Simulation summary

wolframite-type ScNbO4 (P2/c), Pb substituting for Nb, 1 in 4; TM; total spin magnetic moment of the cell: 1 μ_B; largest local magnetic moment (spin contribution): 0.123 μ_B
B3 magnesium selenide, Bi-on-Se substitution (Bi_{Se}), 1 out of 27; r²SCAN+D4; total spin magnetic moment of the cell: 1 μ_B; largest local magnetic moment (spin contribution): 0.323 μ_B